r2SCAN+rVV10 gives a surface Ir atom (bonded to O and 9 Ir, and to O of the adsorbate; 1.1 Å below the adsorbate-free surface's top heavy atom; one of 2 alike) beside intact adsorbed O3 on (2×2) phase of fcc-site O on Ir(111) at 1/4 ML coverage (coverage 0.98 per nm²) (remark: at best metastable, as a reacted form is lower) a r(Ir-O) of 2.04 Å, a lower end of the Ir–Ir bond-length range of 2.61 Å, a d_max(Ir–Ir) of 2.91 Å and an Ir–O bond length to the adsorbate of 2.16 Å.